- orthorhombic Ga1 Ni3 Pt2 (space group No. 65), with the lattice vectors of Ni3Cu2Ga: DFT-r2SCAN mean nearest-neighbor separation 2.439 angstrom, mean bond length between the Pt site and its 12 nearest neighbours 2.526 angstrom
- rhombohedral Ag2 Cl6 K1 P1 (space group No. 146), biaxially strained by +3% in the (0001) plane, cell otherwise fixed: DFT-HSE06 mean nearest-neighbor separation 2.416 angstrom, smallest first-neighbour distance of silver 2.512 angstrom, distance from Ag to its farthest first-shell neighbor 3.422 angstrom
- YTa4Mn5 (space group P4/mmm), on the lattice of YHf4Mn5: DFT-PBEsol mean nearest-neighbor separation 2.693 angstrom, Ta-site bond distance averaged over the first neighbor shell 2.814 angstrom
- rhombohedral Al2 N1 P1 (space group No. 160), biaxially strained by +1.6% in the (10-10) plane, cell otherwise fixed: r²SCAN+D3(BJ) mean nearest-neighbor separation 2.033 angstrom, smallest first-neighbour distance of nitrogen 1.911 angstrom, distance from N to its farthest first-shell neighbor 2.087 angstrom
- Co1 Fe1 I1 P1, ultrathin sheet, biaxial strain ε∥ = +3%: DFT-r2SCAN mean nearest-neighbor separation 2.246 angstrom, vertical height h between the lowest and highest atoms 2.569 angstrom
- Bi2YInO6 (space group Pc), +2.4% biaxial strain in the (001) plane, other dimensions held: DFT-r2SCAN mean nearest-neighbor separation 2.196 angstrom, smallest first-neighbour distance of indium 2.169 angstrom, distance from In to its farthest first-shell neighbor 2.284 angstrom
- SrSc2TiO6 (space group P4/mmm), on the lattice of SrSc2HfO6: DFT-HSE06 mean nearest-neighbor separation 2.119 angstrom, mean bond length between the Ti site and its 12 nearest neighbours 2.602 angstrom
- C6H6N4O2 (space group P-1), +3% biaxial strain in the (001) plane, other dimensions held: HSE06+D3 mean nearest-neighbor separation 1.150 angstrom, smallest first-neighbour distance of nitrogen 1.011 angstrom, distance from N to its farthest first-shell neighbor 1.336 angstrom
- Pt3Te4 (space group R-3m), on the lattice of Pb3Te4: rev-vdW-DF2 mean nearest-neighbor separation 2.845 angstrom, mean bond length between the Pt site and its 6 nearest neighbours 2.878 angstrom
- Ga3Al5PAs7 (space group Pm), +1.6% uniaxial strain along [001], other dimensions held: DFT-HSE06 mean nearest-neighbor separation 2.446 angstrom, smallest first-neighbour distance of phosphorus 2.402 angstrom, distance from P to its farthest first-shell neighbor 2.422 angstrom
- tetragonal Ir2 Ni1 Sn1 (space group No. 123), with the lattice vectors of Co2NiSn: DFT-PBEsol mean nearest-neighbor separation 2.590 angstrom, mean bond length between the Ir site and its 12 nearest neighbours 2.598 angstrom
- tetragonal In1 Pt2 Y2 (space group No. 127), biaxially strained by +3% in the (001) plane, cell otherwise fixed: DFT-r2SCAN mean nearest-neighbor separation 2.963 angstrom, smallest first-neighbour distance of yttrium 2.921 angstrom, distance from Y to its farthest first-shell neighbor 3.018 angstrom
- FeAg2CuO4 (space group P2/m), +6.75% shear strain between [010] and [001]: DFT-PBEsol mean nearest-neighbor separation 1.937 angstrom, smallest first-neighbour distance of oxygen 1.867 angstrom, distance from O to its farthest first-shell neighbor 2.145 angstrom
- tetragonal Ca3 Cu1 N2 O1 (space group No. 123), under uniaxial strain of +3% in the [001] direction, other dimensions fixed: DFT-r2SCAN mean nearest-neighbor separation 2.161 angstrom, smallest first-neighbour distance of calcium 2.403 angstrom, distance from Ca to its farthest first-shell neighbor 2.577 angstrom
- Bi1 In1 Sn1 Te4, ultrathin sheet, uniaxial Δa/a0 = +3% at fixed transverse dimensions, with a the shortest lattice vector: DFT-PBEsol mean nearest-neighbor separation 2.955 angstrom, vertical height h between the lowest and highest atoms 10.70 angstrom, smallest first-neighbour distance of bismuth 2.993 angstrom, distance from Bi to its farthest first-shell neighbor 3.263 angstrom
- monoclinic Cd4 Se2 Te3 Zn1 (space group No. 8), with the lattice vectors of ZnHg4Se2Te3: DFT-r2SCAN mean nearest-neighbor separation 2.669 angstrom, mean bond length between the Cd site and its 4 nearest neighbours 2.783 angstrom